Formula & Symmetry & Case & Method & Remark & ²⁷Al Fermi contact coupling A_iso [MHz] & ²⁷Al anisotropic hyperfine constant b (A∥ = a + 2b) [MHz] \\
\hline
aluminium nitride & - & complex formed by an aluminum vacancy and aluminum-site silicon (V_Al–Si_Al), charge 0, spin 1, about C1 symmetry, nucleus: Al with 4 N at 1.87 to 1.89 Å, 1.89 Å from the atom with the most spin & HSE06 & the isotropic part lacks core polarization & -12.5 & 0.74 \\
alpha-aluminium oxide & R-3c & complex formed by an aluminum vacancy and aluminum-site hafnium (V_Al–Hf_Al), charge -3, spin 1/2, about C1 symmetry, nucleus: Al with 6 O at 1.86 to 1.95 Å, part of the defect, 3.58 Å from the atom with the most spin & DD-PBE0 on HSE06 geometries & the isotropic part lacks core polarization & 6.84 & 0.57 \\